DFT results

Calculations on adsorbed NH on the Si-terminated (112) surface of tetragonal MoSi₂ (A = 1.24 nm²) with rev-vdW-DF2 (remark: not checked against measurements; the surface itself rearranges) yield an adsorbate formation energy averaged over the layer, 7.3 nm⁻², with chemical potentials set by NH₃(g) and H₂(g) of -0.53 eV, an adsorbate formation energy averaged over the layer, 9.7 nm⁻², with chemical potentials set by NH₃(g) and H₂(g) of -0.46 eV, an adsorbate formation energy averaged over the layer, 12.1 nm⁻², with chemical potentials set by NH₃(g) and H₂(g) of -0.39 eV and an adsorbate formation energy averaged over the layer, 16.9 nm⁻², with chemical potentials set by NH₃(g) and H₂(g) of -0.07 eV.
Calculations on Al(acac)(CH₃)₂ fragment (acac = acetylacetonate) on the Al/Ir-terminated IrAl(110) surface (acac: acetylacetonate) with rev-vdW-DF2 (remark: a bond is so stretched that an adsorbate may be little more than its pieces) yield a ΔZPE of adsorption of 0.05 eV, a Bader charge on the adsorbate (net) of -0.87 e, a ΔWF on adsorption, 1.79 nm² per adsorbate of -0.56 eV and a harmonic ν_max of the adsorbate of 3030 cm-1.
With r2SCAN+rVV10, we obtain for Ag_6 cluster on the bare TiN(111) surface with Ti as the outermost layer (lowest-energy isomer identified, without surface reaction) (remark: this method missed its lab check; a larger cell may hold a lower, longer shape; the slab's magnetism may be an artefact) a formation energy per atom relative to the bulk metal of -0.25 eV, a cluster binding energy per atom with respect to atoms in vacuum (> 0 if bound) of 3.43 eV, a dissociation energy into adsorbed 4-atom and 2-atom clusters of 0.39 eV and a dissociation energy into adsorbed 3-atom and 3-atom clusters of 0.31 eV.
Calculations on the N-N pair (Nᵢ–Nᵢ) in 4H-SiC (4H polytype, charge 0, C1 symmetry, local vibrational mode: the highest of 5 found about its light atoms, shared by the defect's N and N) with RPBE at r2SCAN's lattice yield a harmonic wavenumber ν̃ of 1305 cm-1.
Calculations on (0001)-oriented α-Al₂O₃ with 7.3 HF/nm² adsorbed on a previously adsorbate-free surface (cell area 1.37 nm²) with r2SCAN+rVV10 (remark: a rebuilt layer, which a real surface needn't reach) yield a back-bond scission count per cell of 7.
With HSE06, we obtain for a boron–nitrogen divacancy (v_B–v_N) in c-BN (charge -1, spin 1/2, about Cs symmetry, nucleus: N with 3 B at 1.51 to 1.52 Å, with the most spin) an isotropic part of the nitrogen-14 hyperfine tensor of 56.9 MHz, an axial part b of the ¹⁴N hyperfine interaction (A∥ = a_iso + 2b) of 33.7 MHz, a ¹⁴N nuclear quadrupole coupling constant of 2.42 MHz, a quadrupolar asymmetry parameter ηQ of 0.02, a ∫(ρ↑ − ρ↓) dV over the atom's Voronoi cell of 0.631 electrons and a spin-up minus spin-down s occupation in the atom's PAW sphere of 0.028 electrons.
Calculations on vanadium hopping between interstitial positions in monoclinic HfO₂ in P2₁/c (path: the lowest for long-range travel along one line, charge +2) with r2SCAN (remark: a rival form or path lies close; the supercell may bias an open shell's anisotropy; not checked against measurements) yield a dE_m/dε for in-plane biaxial strain, (001) plane (ε > 0 in tension) of -132 meV/% and a dE_m/dε (uniaxial stress ∥ [100], tensile ε > 0) of -116 meV/%.
With rev-vdW-DF2, we obtain for the reaction CCHC(O)CHC* → CCHCO* + CHC* on Ru(0001) a r‡(C–C), breaking bond of 2.08 Å, a ν_imag of the transition state (magnitude, slab frozen) of 350 cm-1, a net atomic Bader charges summed over the adsorbate in the transition state of -1.45 e and a ZPE(TS) − ZPE(reactant state) of -0.10 eV.
Calculations on the gas-phase reaction AuCl(N2) → AuCl + N2 with CCSD(T)//PBE0-D3(BJ) yield a bond dissociation enthalpy at 298 K of 106.3 kJ/mol.
Calculations on perovskite SrTiO3 with 1 Ba for Sr in 4 formula units ((001) film at -3% biaxial strain, space group Cmm2, pseudocubic axes a ≤ b) with PBEsol (remark: not checked against measurements; for one orientation of the dopants; the cell is polar, so this may be a frozen ferroelectric's response; omits the quantum motion that keeps real SrTiO3 non-polar; includes local shifts around the defects) yield an ionic polarisation using formal charges of 27.2 μC/cm2.
With CCSD(T)//ωB97X-D3(BJ), we obtain for the EI fragmentation CS + e⁻ → S⁺ + C + 2e⁻ in the gas phase (remark: not checked against measurements) a minimum energy thermochemically required for the reaction at 0 K of 17.49 eV.
Calculations on an interstitially incorporated O₂ molecule in underdense amorphous InGaZnO₄ (density 4.75 g cm⁻³) (next to a void, where at charge 0 it settles as molecular O₂ in the triplet state, one O lacking metal bonds and the other forming a 2.49 Å bond to Zn) with HISS (remark: a learned potential made the glass; not checked against measurements, and a related check on crystals missed; one site in one model) yield a defect correlation energy U_eff of 0.92 eV.